- calcium digermanide [P-3m1]: PET-OMAD-S (machine-learned potential) elastic constant C44 36.92 GPa, Poisson's ratio (Hill average) 0.277, longitudinal speed of sound in a polycrystal 4.390 km/s, transverse speed of sound in a polycrystal 2.439 km/s, elastic Debye temperature 286.6 K
- NaInSe2 [R-3m]: PET-OMAD-S (machine-learned potential) elastic constant C44 22.67 GPa, Poisson's ratio (Hill average) 0.262, longitudinal speed of sound in a polycrystal 3.720 km/s, transverse speed of sound in a polycrystal 2.112 km/s, elastic Debye temperature 243.0 K